| Crystal | Method | VBM of the film relative to the substrate [eV] | CBM of the film relative to the substrate [eV] |
|---|---|---|---|
| cubic ScPtSb (110) with a monoclinic Cu2SiSe3 (010) overlayer | r2SCAN+rVV10 with HSE06 band edges | -0.83 | -0.20 |
| orthorhombic ZnGeN2 (100) with an orthorhombic SrCaSn (101) overlayer | r2SCAN+rVV10 with HSE06 band edges | 1.57 | -1.07 |
| I41/amd CaCrO4(110) on P-3m1 La2O3(0001) | r2SCAN+rVV10 with HSE06 band edges | -1.73 | -3.44 |
| tetragonal AgAlS2 (101) with a cubic CaS (100) overlayer | r2SCAN+rVV10 with HSE06 band edges | 0.00 | 0.21 |